Computed values

[r²SCAN+rVV10] Ba2Pd4GaSn [P-3m1]: crystal density = 7.54 g/cm³, formation energy ΔEcp relative to the most competing phases = 65 meV/atom, cohesive energy Ec = 4.28 eV per atom, electronic density of states at the Fermi level N(EF) = 0.52 per eV per atom
[r2SCAN meta-GGA] ScB2 [Fd-3m]: formation energy = 0.06 eV per atom; vs measured: ScB2 (AlB2 type, P6/mmm): formation enthalpy = -307 kJ/mol (solution calorimetry)
[HSE06 hybrid DFT] Ba2CuAuO2 [R-3m]: theoretical electronic band gap = 2.46 eV
[vdW-DF-cx] K2PtSe2 [Immm]: crystal density = 5.39 g/cm³, formation energy ΔEcp relative to the most competing phases = -87 meV/atom